DFT results

Within vdW-DF-cx, rhombohedral BiSbSeTe2 (R3m) (remark: doubtful: the gap is so narrow that the bands may be inverted) is found to have a mh* (harmonic average over directions) of 0.233 m₀. Within r²SCAN, tetragonal Ti5Ir (P4/mmm) is found to have a cell volume per atom of 16.4 Å3/atom.